Compound  Symmetry  Method  Result
Sm₂Pt₆P₃  I4₁/amd, no. 141  r2SCAN meta-GGA  mean Bader basin volume (Sm) 16.6 Å³; mean Bader basin volume (Pt) 19.7 Å³; mean Bader basin volume (P) 13.7 Å³
CuUO₄  P2₁/c, no. 14  r²SCAN+U  sizes of spin moments (with spin-orbit coupling, Cu) 0.69 μB
Ca₂Mg₃Pt₂In  Cm, no. 8  r2SCAN meta-GGA  interband ε2 (0.5 eV) 95; interband ε2 (0.75 eV) 47; interband ε2 (1 eV) 29; interband ε2 (1.25 eV) 20; interband ε2 (1.5 eV) 17; interband ε2 (2 eV) 9.9
Tl₂Zn₃Cl₈  C2/m, no. 12  r²SCAN+rVV10  electrons per atom (filled shells, Tl 6s) 2.0; band centre from the valence band top (filled shells, Tl 6s) -2.77 eV; electrons per atom (filled shells, Tl 6p) 0.7; electrons per atom (filled shells, Zn 3d) 10; band centre from the valence band top (filled shells, Zn 3d) -5.39 eV; electrons per atom (filled shells, Cl 3p) 5.6
Co₃NiAlGe₃  R3, no. 146  r2SCAN meta-GGA  electrons per atom (filled shells, Ge 4s) 1.4; band centre from the Fermi level (filled shells, Ge 4s) -9.53 eV; electrons per atom (filled shells, Ge 4p) 2.9; band centre from the Fermi level (filled shells, Ge 4p) -4.76 eV
NH₄AlBP₂O₈(OH)  P2₁/c, no. 14  r2SCAN meta-GGA  elastic constant (C44) 32.5 GPa; elastic constant (C55) 38.6 GPa; elastic constant (C66) 59.0 GPa; elastic constant (C15) 17.2 GPa; elastic constant (C25) 16.9 GPa; elastic constant (C35) 12.3 GPa
La4SnTe2Se  P2/m  r²SCAN+rVV10  field gradient Vzz (Sn) 1.17 ×10²¹ V/m²; field gradient's asymmetry (Sn) 0.49; field gradient Vzz (Se) -2.11 ×10²¹ V/m²; field gradient's asymmetry (Se) 0.10
CsRbGeI₄  I4mm, no. 107  r²SCAN+rVV10  computed least direct gap with spin-orbit coupling 0.88 eV